DFT results

r2SCAN+rVV10 with HSE06 band edges predicts that Cmcm ScGe2(010) on Fm-3m Rb2S(110) (remark: this method failed a lab check: a barrier's change between two metals on one substrate) has a φ_Bn of 0.85 eV and a φ_Bp of 2.11 eV.
r2SCAN+rVV10 with HSE06 band edges gives monolayer WSSe (Se side down) on Sn(100) (remark: this method failed a lab check: a barrier's change between two contacts, against spectra) a φ_Bn of 1.02 eV and a φ_Bp of 0.91 eV.
r2SCAN with HSE06 band edges predicts that an Ir contact to ZnTe(110) (remark: this method failed a lab check: a barrier's change between two contacts on one III–V crystal; this method failed a lab check: a barrier's change between two nitrides or other such compounds on Si or Ge) has a φ_Bn of 1.36 eV and a φ_Bp of 0.59 eV.
r2SCAN+rVV10 with HSE06 band edges predicts that tetragonal NbIr(101)/orthorhombic Si₂N₂O(010) (remark: this method failed a lab check: a barrier's change between two metals on one substrate) has a φ_Bn of 3.85 eV and a φ_Bp of 2.80 eV.